| Formula | Symmetry | System | Method | Computed minimum direct band gap [eV] |
|---|---|---|---|---|
| monoclinic YSc2InN4 | P2/m | - | WC | 0.714 |
| rhombohedral boron suboxide | R-3m | under uniaxial strain of +1.6% in the [1-100] direction, other dimensions fixed | HSE06@PBE | 2.781 |